[DFT (PBEsol)] L12 NbRu3 (Pm-3m), Re substituting for Nb, 1 in 8: density of states within about 0.4 eV of the Fermi energy = 1.030 states/eV per atom
[BEEF-vdW] Hf4In2BN (P-3m1), Al substituting for B, 1 in 4: density of states within about 0.4 eV of the Fermi energy = 0.453 states/eV per atom
[r2SCAN meta-GGA] MnCo4Ga3 (R-3m), neutral Co vacancy (8-fold site), 32-atom cell: density of states within about 0.4 eV of the Fermi energy = 0.656 states/eV per atom, spin polarization ratio near the Fermi energy = -9.23 %, largest atomic spin magnetic moment = 3.524 μ_B
[r2SCAN+rVV10] A15 V3Pd (Pm-3n), Zn substituting for V, 16.7% Zn: density of states within about 0.4 eV of the Fermi energy = 0.980 states/eV per atom
[AM05] La2RuNi3Si4 (#115), palladium dopant on a ruthenium site (Pd(Ru)), substitution level 1/4: density of states within about 0.4 eV of the Fermi energy = 0.543 states/eV per atom
[r2SCAN+rVV10] 1T-NbS2: density of states within about 0.4 eV of the Fermi energy = 0.520 states/eV per atom
[rVV10] HfTiS2Se2 (#12), phosphorus dopant on a sulfur site (P(S)), substitution level 1/12: density of states within about 0.4 eV of the Fermi energy = 0.208 states/eV per atom
[HSE06 hybrid DFT] Y2Au (Pnma), Pd substituting for Au, 1 in 8: density of states within about 0.4 eV of the Fermi energy = 0.683 states/eV per atom
[HSE06 hybrid DFT] D022 TiAl3: density of states within about 0.4 eV of the Fermi energy = 0.343 states/eV per atom
[DFT (PBEsol)] Y4SnBi2 (I-42d), neutral Y interstitial, 28-atom cell: density of states within about 0.4 eV of the Fermi energy = 0.845 states/eV per atom
[MS-B86bl] Y5Co2Cu (#69), neutral boron interstitial defect (B(i)), supercell of 32 atoms: density of states within about 0.4 eV of the Fermi energy = 0.982 states/eV per atom
[DFT (PBEsol)] KCu4S3 (#123), neutral missing potassium atom (v(K)), supercell of 32 atoms: density of states within about 0.4 eV of the Fermi energy = 0.565 states/eV per atom
[HSE06 hybrid DFT] Y9In3N2 (#164), chlorine dopant on a nitrogen site (Cl(N)), substitution level 1/4: density of states within about 0.4 eV of the Fermi energy = 0.638 states/eV per atom
[MS-PBEl] RuCoAl2 (Pmm2), neutral Al vacancy (next to 6 Al, 2 Co and 6 Ru), 24-atom cell: density of states within about 0.4 eV of the Fermi energy = 0.680 states/eV per atom
[DFT (PBEsol)] La6BiSe5 (#12): density of states within about 0.4 eV of the Fermi energy = 0.577 states/eV per atom
[r2SCAN+rVV10] Co3Si (#194): density of states within about 0.4 eV of the Fermi energy = 1.042 states/eV per atom